Simulation summary

Q: What does ωB97M-V/SMD//B3LYP-D4 give for the first intermediate in the aqueous cleavage of the Ge-O bond of Ge(OH)3-OSiH3 (a cluster model of SiGe's oxide) by H3PO4 (2 further explicit waters, etchant at 1 mol/L, associative path; at this point: adduct)?
A: The Wiberg bond index of the Ge–O bond to the leaving group is 0.62, the intrinsic atomic orbital (IAO) charge on the Ge center is 1.74 e and the IAO charge on the leaving O is -1.01 e.

Q: What does ωB97M-V/SMD//B3LYP-D4 give for the second saddle point along the reaction path for Ge–O bond rupture by H₃PO₄ in water-solvated Ge(OH)₃-OGe(OH)₃ (cluster model for GeO₂) (no further explicit waters, etchant at 1 mol/L, associative path; at this point: Ge-O breaks)?
A: The Wiberg bond index of the Ge–O bond to the leaving group is 0.13, the intrinsic atomic orbital (IAO) charge on the Ge center is 1.79 e and the IAO charge on the leaving O is -0.82 e.

Task: estimate the ωB97M-V/SMD//B3LYP-D4 result for the third intermediate in the aqueous cleavage of the Ge-O bond of Ge(GeH3)(OH)2-OGeH3 (a cluster model of germanium's native oxide) by HF (3 further explicit waters, etchant at 1 mol/L, associative path; at this point: adduct).
Answer: Wiberg bond index of the Ge–O bond to the leaving group 0.36, intrinsic atomic orbital (IAO) charge on the Ge center 1.36 e, IAO charge on the leaving O -0.80 e and new-bond Ge–F Wiberg index 0.47